First-principles data

HfSn2S4Se2 (P-3m1) was studied in r²SCAN+rVV10, where its volume per atom equals 23.9 A^3/atom.

Within r²SCAN-L, ordered PdIn$_{0.5}$Ga$_{0.5}$ (P4/mmm) is found to have a volume per atom of 16.4 A^3/atom.